{"compound": "OH⁻(aq) cleavage of the Si-B linkage in SiF₃-BH₃⁻, a cluster representing boron-doped silicon", "system": "3 further explicit waters, etchant at 1 mol/L, associative path", "method": "PBE0-D3(BJ)/SMD//B3LYP-D4", "remark": "this method missed its lab check; continuum solvation is poor at so high a charge", "Gibbs energy of the reactant complex relative to the separated reactants (25 °C) [kJ/mol]": 40.5, "Gibbs energy of the first transition state relative to the separated reactants (Si-O forms, 25 °C) [kJ/mol]": 70.6, "Gibbs energy of the first intermediate relative to the separated reactants (adduct, 25 °C) [kJ/mol]": 34.2, "Gibbs energy of the second transition state relative to the separated reactants (H transfer, 25 °C) [kJ/mol]": 112.7, "Gibbs energy of the second intermediate relative to the separated reactants (adduct, 25 °C) [kJ/mol]": 24.9, "Gibbs energy of the third transition state relative to the separated reactants (H transfer, 25 °C) [kJ/mol]": 23.9}
{"compound": "Al3Hf", "space_group": "I4/mmm", "system": "stoichiometric crystal, D022 structure", "method": "RPBE + transition-state theory with r2SCAN vibrations", "remark": "the same calculation in r2SCAN missed its lab check on diffusion in compounds; a lower path may exist", "Arrhenius activation energy at 300 °C of the net-transport (not tracer) diffusivity of Al (along c) [eV]": 2.25, "log10 of the net-transport (not tracer) diffusivity of Al in cm²/s at 100 °C (along c)": -31.7, "log10 of the net-transport (not tracer) diffusivity of Al in cm²/s at 300 °C (along c)": -21.0, "log10 of the net-transport (not tracer) diffusivity of Al in cm²/s at 400 °C (along c)": -18.1}
{"compound": "reaction (Cp)* → CHCHCHCHCH* on Al-terminated Ni2Al3(10-11)", "method": "harmonic transition-state theory on optB88-vdW//rev-vdW-DF2", "remark": "the same calculation in rev-vdW-DF2 missed its lab check on barriers", "log10 of the forward rate constant in s⁻¹ (200 °C)": -3.4, "log10 of the forward rate constant in s⁻¹ (300 °C)": -0.4, "log10 of the forward rate constant in s⁻¹ (400 °C)": 1.7, "log10 of the backward rate constant in s⁻¹ (300 °C)": 0.4}
{"compound": "initially bare rutile GeO2(110), after replacing 1.9 O per nm² by S", "system": "1.07 nm² cell", "method": "HSE06//r2SCAN+rVV10", "remark": "sensitive to the slab's thickness", "highest occupied level of the slab's upper half (relative to vacuum) [eV]": -7.64, "lowest unoccupied level of the slab's upper half (relative to vacuum) [eV]": -5.57}
{"compound": "clean α-Al₂O₃(0001)", "system": "N atom (bonded to H, C and Si, and to Al of the surface; one of 2 alike) of intact adsorbed SiH2(NHtBu)2, coverage 0.73 per nm²", "method": "HSE06 ΔSCF on r2SCAN+rVV10 geometries", "remark": "not checked against measurements; partly dissociated, with a bond stretched by over 18%; a bond of the surface opens", "core-level N 1s binding-energy shift (relative to N bonded to H, C and Si in gaseous SiH2(NHtBu)2) [eV]": -0.08}
{"compound": "adsorbed AlH(CH₃)₂ splitting into adsorbed AlH(CH₃) and adsorbed CH₃ on the Al-terminated (100) facet of RuAl, precovered with 1.9 PF₃ nm⁻²", "system": "1.07 nm² cell", "method": "harmonic transition-state theory on rev-vdW-DF2", "remark": "this method missed its lab check on clean surfaces' barriers", "log10 of the backward rate constant in s⁻¹ (300 °C, per site at unit coverages)": 9.2, "log10 of the reaction probability per collision from the gas (300 °C, if the layer doesn't block it)": 0.0}
{"compound": "beta-Ga₂O₃", "space_group": "C2/m", "system": "Mg-for-Ga substitution neighboring a Cl-for-O substitution, charge +1, spin 1/2, on the O site with 3 Ga at a mean 1.91 Å and the Ga site with 6 O at a mean 2.00 Å, about C1 symmetry, nucleus: Mg with 5 O at 1.95 to 2.17 Å and 1 Cl at 2.40 Å, part of the defect, 2.17 Å from the atom with the most spin", "method": "DD-PBE0 on HSE06 geometries", "remark": "the isotropic part lacks core polarization", "isotropic ²⁵Mg hyperfine coupling a [MHz]": 1.77, "axial ²⁵Mg hyperfine coupling b (A∥ = a + 2b) [MHz]": -0.28}
{"compound": "reaction Si₃H₈* → SiH₃SiHSiH₃* + H* on Si-terminated NbSi₂(101̄2) precovered with 7.8 CH₃ per nm²", "system": "1.53 nm² cell", "method": "harmonic transition-state theory on RPBE//rev-vdW-DF2", "remark": "the barrier may be too high, as the path starts above the reactants' lowest state; the surface itself rearranges; the layer rearranges into a higher form than its reference, and a lower one may exist; may include a further rebuilding of the surface", "log10 of the reaction probability per collision from the gas (300 °C, if the layer doesn't block it)": -28.5}